crystal & symmetry & case & method & result & experiment \\
\hline
corundum-type V2O3 & R-3c & - & r2SCAN+rVV10 & density of states within about 0.2 eV of the Fermi level 0.519 states/eV per atom; spin polarisation near the Fermi level 100 %; largest spin moment on one atom 1.900 μB & ordered moment = 1.2 μB (for V) \\
B$_{6}$Hf$_{2}$Nb & P6/mmm & - & HSE & density of states within about 0.2 eV of the Fermi level 0.161 states/eV per atom & - \\
In4P & P-3m1 & - & r²SCAN & density of states within about 0.2 eV of the Fermi level 0.281 states/eV per atom & - \\
CInTi$_{2}$ & R-3m & - & GGA-PBEsol & density of states within about 0.2 eV of the Fermi level 0.349 states/eV per atom; mean Fermi velocity 4.181 10⁵ m/s & - \\
MoSi$_{2}$Zr$_{2}$ & C2/m & - & r²SCAN & density of states within about 0.2 eV of the Fermi level 0.479 states/eV per atom; shear modulus (Hill average) 90.03 GPa; Young's modulus (Hill average) 227.0 GPa; Poisson's ratio (Hill average) 0.261; longitudinal speed of sound in a polycrystal 6.624 km/s; transverse speed of sound in a polycrystal 3.768 km/s & - \\
CoCu$_{7}$ & P-6m2 & with the lattice vectors of Cu$_{7}$Ag & OFR2 & density of states within about 0.2 eV of the Fermi level 0.489 states/eV per atom; spin polarisation near the Fermi level -27.63 %; largest spin moment on one atom 1.571 μB & - \\
Au$_{2}$PbSb & P4/mmm & with the lattice vectors of Au$_{2}$SnSb & r²SCAN & density of states within about 0.2 eV of the Fermi level 0.417 states/eV per atom; mean Fermi velocity 11.74 10⁵ m/s & - \\
Cr$_{3}$Zn & Cmmm & - & MS-PBEl & density of states within about 0.2 eV of the Fermi level 0.577 states/eV per atom; mean Fermi velocity 3.802 10⁵ m/s & - \\